Computed values

1. hexagonal TiHf2B6 (P6/mmm, No. 191): r2SCAN mass density 9.19 g/cm^3, decomposition energy (negative if stable) 11 meV atom⁻¹, E_coh 7.14 eV/atom, density of states at the Fermi energy 0.11 per eV per atom